Q: What does r2SCAN meta-GGA give for Ti8Cu3Zn in P4/mmm?
A: The unscreened plasma energy of the conduction electrons is 2.84 eV, the lowest of the three principal unscreened plasma energies is 2.10 eV, the lowest volume plasmon energy Ep is 15.53 eV, the negative of the ratio of the real to the imaginary part of the permittivity at 633 nm is 0.00, the percentage of solar radiation absorbed by an opaque slab is 41 % and the T_vis of a 10 nm film is 17 %.

Task: estimate the r2SCAN meta-GGA result for Mg3Rh8B6 in Fmmm (remark: metallic, and in good metals electrons carry most of the heat).
Answer: bulk-to-shear modulus ratio 2.14, longitudinal wave speed cL 6.28 km/s, speed of sound (transverse waves) 3.37 km/s, Debye velocity 3.76 km/s, Debye characteristic temperature 481 K and minimum lattice thermal conductivity κ_min 1.3 W/(m·K)